Computed values

| compound | symmetry | functional | result |
|---|---|---|---|
| CsRb4NaBi2 | P-6m2, #187 | r2SCAN+rVV10 | mean Cs Bader volume 44.0 Å³; mean Rb Bader volume 36.1 Å³; mean Na Bader volume 18.0 Å³; mean Bi Bader volume 86.5 Å³ |
| C4H6FKN2O6S | P-1, #2 | r2SCAN+rVV10 | modulus of the sulfur nuclear quadrupole coupling e²Qq/h 1.99 MHz; frequency of the uppermost S NQR line 1.15 MHz; principal EFG component V_zz at the F site 29.1 ×10²¹ V/m²; electric field gradient asymmetry η at the fluorine nucleus 0.04 |
| CaCu9Ag2 | R-3m | DFT-r2SCAN | ρλ figure of merit along the worst transport axis 13.9 ×10⁻¹⁶ Ω m² |
| Pd6ZnSb2 | P-62m, #189 | DFT-r2SCAN | interband part of Im ε(ω) at a photon energy of 3 eV 12; interband part of Im ε(ω) at a photon energy of 5 eV 7.0 |
| YNi3As2 | P-3m1, #164 | DFT-r2SCAN | 450 nm reflectance 39 %; 550 nm reflectance 40 %; 633 nm reflectance 44 %; 650 nm reflectance 43 % |
| C13H19N3O2 | P21, #4 | r2SCAN+rVV10 | number of 2p electrons per carbon atom in filled states 2.8; carbon 2p band centre (filled states only, valence band top at zero) -4.97 eV; number of 1s electrons per hydrogen atom in filled states 0.7; hydrogen 1s band centre (filled states only, valence band top at zero) -5.03 eV; number of 2p electrons per oxygen atom in filled states 4.5; oxygen 2p band centre (filled states only, valence band top at zero) -3.86 eV |
| TaNi6Al | P63/mmc, #194 | DFT-r2SCAN | N(E_F) 0.15 per eV per atom |
| FeTa2S6 | Cm, #8 | DFT-HSE06 | calculated band gap 1.9 eV |